Computed values

r²SCAN gives Tl2Rh2SnO6 (C2/m) an energy offset between the first and second valence bands of 0.02 eV.
r2SCAN+rVV10 predicts that SnBaTe2 (P4/mmm) has an energy offset between the first and second valence bands of 0.88 eV.
r²SCAN gives GaSr3HO4 (I4/mcm) an energy offset between the first and second valence bands of 0.31 eV.
r²SCAN gives AgAlSe2O6 (Pna21) an energy offset between the first and second valence bands of 0.00 eV.
r²SCAN predicts that InAgTl2F6 (Fm-3m) has an energy offset between the first and second valence bands of 0.00 eV.
r2SCAN+rVV10 gives K3VTe2Se2 (Fmm2) an energy offset between the first and second valence bands of 0.14 eV.
r²SCAN gives Ca4SbPO (I4mm) an energy offset between the first and second valence bands of 0.00 eV.
r2SCAN+rVV10 predicts that CuAu-ordered InCuTe2 (P-4m2) has an energy offset between the first and second valence bands of 0.00 eV.
r²SCAN gives SrB2O6H4 (C2/c) an energy offset between the first and second valence bands of 0.00 eV.
r²SCAN gives Cu2LiSbS4 (I-42m) an energy offset between the first and second valence bands of 0.00 eV.
r²SCAN gives Zr3Ru4Sn (R-3m) an energy offset between the first and second valence bands of 0.02 eV.
r²SCAN predicts that defect chalcopyrite CdGa2S4 (I-4) has an energy offset between the first and second valence bands of 0.00 eV.
r2SCAN+rVV10 predicts that AcHTe (P-6m2) has an energy offset between the first and second valence bands of 0.00 eV.
r²SCAN predicts that Cs2KNpO5 (Immm) has an energy offset between the first and second valence bands of 0.07 eV.
r2SCAN+rVV10 predicts that C13H11ClCuN3 (Cmc21) has an energy offset between the first and second valence bands of 0.15 eV.
r2SCAN+rVV10 predicts that C16H12Cl2N2S3 (C2/c) has an energy offset between the first and second valence bands of 0.02 eV.
r²SCAN predicts that AuK2H5 (I4mm) has an energy offset between the first and second valence bands of 2.41 eV.
r2SCAN+rVV10 predicts that Nd3S2Br5 (Pnma) has an energy offset between the first and second valence bands of 0.00 eV.
r²SCAN gives InRbAs2O7 (P-1) an energy offset between the first and second valence bands of 0.00 eV.
r2SCAN+rVV10 gives Ag2CaSrBr6 (R3) an energy offset between the first and second valence bands of 0.00 eV.
r²SCAN gives ZrPbO3 (Amm2) an energy offset between the first and second valence bands of 0.75 eV.
r2SCAN+rVV10 predicts that C10H9Mo2N3O8 (P-1) has an energy offset between the first and second valence bands of 0.02 eV.
r²SCAN predicts that Re2CuNaO8 (C2/m) has an energy offset between the first and second valence bands of 1.02 eV.
r2SCAN+rVV10 gives C26H20N2O2S4 (P-1) an energy offset between the first and second valence bands of 0.61 eV.